rev-vdW-DF2 run on atomic F on the Si/Ti-terminated C54-TiSi2(131) surface, axis order a < b < c, 1.4 F·nm⁻², most stable site (remark: this method missed its lab check on pure metals) finished: F adsorption energy, reference gaseous HF minus one-half H2, negative = exothermic = -2.05 eV
PBEsol on r2SCAN geometries run on o-phase Hf0.5Zr0.5O2 with W(001) top and bottom electrodes, interstitial H (1.5 Å into the orthorhombic Hf0.5Zr0.5O2 from the electrode's outer plane that the polarization points away from; nearest its centre are H at 0.0 Å, W at 1.8 Å and Zr at 2.1 Å) in a stack (remark: atoms' shifts narrowly missed their lab check; one small model of the interface) finished: initial-state shift in the 4f binding energy of one tungsten atom caused by the defect centered 1.8 Å away = 0.01 eV, initial-state shift in the 3d binding energy of one zirconium atom caused by the defect centered 2.1 Å away = 0.16 eV, initial-state shift in the 3d binding energy of one zirconium atom caused by the defect centered 2.3 Å away = 0.12 eV, initial-state shift in the 1s binding energy of one oxygen atom caused by the defect centered 2.4 Å away = -0.02 eV, initial-state shift in the 1s binding energy of one oxygen atom caused by the defect centered 2.5 Å away = -0.05 eV, initial-state shift in the 1s binding energy of one oxygen atom caused by the defect centered 2.8 Å away = -0.02 eV
HISS run on near-interfacial Si DB (three back bonds to C) with added Cl in model 2 of a stack of SiO2 on {0001}-oriented 4H-SiC, 0.8 Å inside 4H-SiC from interface 1, SiO2/4H-SiC on the (0001) Si face (remark: one site in one model; the site was built around H, so may be tight; a lower structure may be missing; not checked against measurements) finished: passivation energy (negative if exothermic) relative to molecular Cl2, for EF at the 4H-SiC mid-gap = -1.24 eV, energy of passivation by HCl with release of 1/2 H2 (exothermic if negative), Fermi level at mid-gap of 4H-SiC = -0.22 eV
HSE06 ΔSCF on r2SCAN geometries run on monoclinic HfO2 (P21/c, No. 14), H in an interstitial position paired with Ta substituting for Hf, charge 0, atom: O with 1 Ta at 1.97 Å and 2 Hf at 2.09 to 2.18 Å, 2.0 Å from the defect (remark: such values missed their lab check) finished: O 1s XPS chemical shift vs. the equivalent site in the defect-free crystal = 0.33 eV, O 1s binding energy minus its site-averaged value in the defect-free lattice = 0.07 eV
r2SCAN+rVV10 on r2SCAN geometries run on an extra Rh atom in amorphous Hf2Si2O5N2, charge +1, mean over cells (remark: not checked against measurements; a learned potential made the glass) finished: migration barrier over 10 Å from the lowest-energy site = 2.03 eV
rev-vdW-DF2 with HSE06 band edges run on galena (PbS) (Fm-3m, No. 225), La substituting for Pb, chemical potentials referenced to the elemental phases (remark: not checked against measurements) finished: formation energy (EF = Eg/2) = -4.00 eV, most stable charge state with the Fermi level at midgap = 1 e
RPBE//r2SCAN+rVV10 run on hydroxylated β-phase Ga2O3(010) surface, with terminal and bridging OH densities of 5.8 and 5.8 nm⁻², reaction O-H* + SiH2Cl2 → O-SiH2Cl* + HCl (first ligand exchange), in-plane supercell area of 1.37 nm² (remark: not checked against measurements; includes a rearrangement of the surface; other bonds change too) finished: energy change on reactant adsorption (adsorbed minus separated) = 0.82 eV
r2SCAN on HSE06 geometries run on rutile (TiO2), Os substituting for Ti, charge +3, spin 1/2, about D2h symmetry, nucleus: O with 3 Ti at 1.91 to 1.97 Å, 5.45 Å from the atom with the most spin, mean of 4 alike (remark: in a test radical the isotropic part was over 25% off the all-electron value) finished: isotropic hyperfine parameter a for ¹⁷O = -2.19 MHz, anisotropic ¹⁷O hyperfine coupling constant b (A∥ = a + 2b) = -0.13 MHz
r2SCAN run on amorphous multicomponent oxide with In, Ga and Zn cations in a mole ratio of 3:1:2, O atom (bonded to 1 In, 1 Ga and 1 Zn; 2.78 Å from the defect) at an O vacancy holding two H (charge 0; as two H on metals; the missing O was bonded to 4 In; nearest metals In at 2.1 Å, In at 2.2 Å, In at 2.5 Å, In at 2.5 Å and Ga at 3.6 Å) (remark: such values missed their lab check; a learned potential made the glass) finished: nuclear quadrupole coupling constant C_Q of ¹⁷O = 4.81 MHz, asymmetry ηQ of the quadrupole coupling tensor = 0.35
r2SCAN + Landauer transport run on Mg substituting for Al at the Σ3 (111)[1-10] symmetric tilt grain boundary in CsCl-type RuAl, 3.24 solute atoms per nm² (remark: this method missed its lab check on pure metals' clean boundaries; may not be converged) finished: excess specific resistance relative to the clean boundary = -0.22 fΩ m², specific resistance = 1.28 fΩ m², R̄ = 64.0 %, Landauer–Büttiker conductance per unit area = 0.4997 ×10¹⁵ S/m²
LDA on r2SCAN+rVV10 geometries run on ferroelectric o-phase (Pca21) HfO2 (001) layer between two grounded Ti-terminated TiN (111) contacts, single-domain slab with 10 cation planes, rock-salt-structured TiN strained to match it, abrupt contacts, P = 0 for cubic fluorite (remark: the same calculation in HSE06 missed its lab check) finished: electron injection barrier at the electrode from which the polarization points away = 0.93 eV, n-type SBH (polarization into the interface) = 1.02 eV, hole barrier Φh at the interface with negative bound polarization charge = 3.37 eV, EF − EV at the interface that the polarisation points towards = 3.28 eV
a mean-field microkinetic model on rev-vdW-DF2 (worse than guessing on published processes) run on thermal ALD of W on W(110) from WF6, then chd, doses: 10 Pa for 2 s then 100 Pa for 10 s, with 5 s purges, chd: 1,3-cyclohexadiene (remark: this model missed its lab check; no growth of W, with solid C favoured; that may be false, as this functional puts deposition too far uphill) finished: net W GPC at 200 °C = 0.00 atoms/nm², net W GPC at 300 °C = 0.00 atoms/nm², net W GPC at 400 °C = 0.00 atoms/nm²
RPBE//rev-vdW-DF2 run on Ir(hfac)(CO)2 adsorbed on Ir(111) precovered with 11.2 Al per nm², 1.61 nm² cell, hfac: hexafluoroacetylacetonate (remark: the same calculation in rev-vdW-DF2 missed its lab check on clean surfaces; the surface itself rearranges; it may split as it lands; the search may have missed a lower arrangement of the layer; it binds differently on the clean surface) finished: adsorption energy relative to that on the clean surface (positive = destabilized) = -3.58 eV
rev-vdW-DF2 on r2SCAN+rVV10 geometries run on amorphous HfAl2O5, reaction Al-O + H2 → Al-H + H-O of one molecule with one Al-O bond, at one 1.73 Å bond picked for a low product, with the attacked Al bonded to 4 O, and the leaving O to 3 Al at angles of 116° and 125° to the bond (remark: the same calculation in r2SCAN+rVV10 missed its lab check on reaction energies; a learned potential made the glass; other bonds change too; the search is unsure in glasses with a metal; the attacked bond doesn't fully break) finished: energy of reaction from the separated gas molecule and glass, negative when energetically favored = 0.74 eV
r2SCAN+rVV10 run on amorphous Si3N4 with 4.3 F and 4.3 NH per nm², etch step F2(g) → F (on a further H) + F (on a further N), with the surface's N-H parted, which frees HF (the first reaction of F2 near the Si-N back bond of (*N)3SiF), near the site: one N that starts bonded to Si at 1.74, Si at 1.77 and Si at 1.79 Å, 1.16 nm² cell (remark: not checked against measurements; one patch of a glass that a learned potential made; one site of one small amorphous model; the surface is metastable, as it has a lower form) finished: energy change on adsorption of the intact reactant (negative if bound) = -0.31 eV
HISS run on near-interfacial O_i defect in an a-HfO2/a-In3GaZn2O8 stack, 0.3 Å into the amorphous In3GaZn2O8 from interface 2, bonded to 1 Hf + 1 In + 1 O at charge 0, bonded to 2 Hf + 1 In at charge -2, Fermi level at the VBM of amorphous In3GaZn2O8, against O2 molecules (remark: one site in one model; not checked against measurements) finished: defect formation energy in charge state 0 = 0.81 eV